Calculated properties

optPBE-vdW run on ScCuO2, (11-20)-oriented film, about 10 Å thick, with Al for the outermost Sc finished: ionization potential = 5.44 eV
vdW-DF-cx run on NaBGeO4(100) surface (I-4), 9.6 Å film finished: ionization potential = 6.31 eV
r2SCAN+D3(BJ) run on Ge3Si(110) surface (I-42d), 11.9 Å film, hydrogen-capped finished: ionization potential = 4.48 eV
MS1 run on In5NP3As (Cm), (010) surface, 6.1 Å film finished: ionization potential = 5.21 eV
HLE17 run on Rb2HgO2(110) surface (I4/mmm), 11.6 Å film finished: ionization potential = 4.95 eV
mTASK run on BeZnS2(010) surface (Pmc21), 12.5 Å film finished: ionization potential = 6.21 eV
r2SCAN run on FrVTe2(001) surface (C2/c), 8.5 Å film finished: ionization potential = 4.19 eV
r2SCAN run on HgZn2S3 (Fdd2), (010) surface, 17.6 Å film finished: ionization potential = 6.13 eV
PBEsol run on Ca3N2 (P-3m1), (10-11) surface, 8.9 Å film finished: ionization potential = 2.47 eV
TASK run on Bi2S2Se (R-3m), two-dimensional (2D) nanosheet, 1 layer finished: ionization potential = 6.73 eV
HSE06 run on Ti6CSb2(101) surface (Fm-3m), 4.8 Å film finished: ionization potential = 4.17 eV
r2SCAN+D3(BJ) run on RbHS(010) surface (P21/m), 15.1 Å film finished: ionization potential = 4.86 eV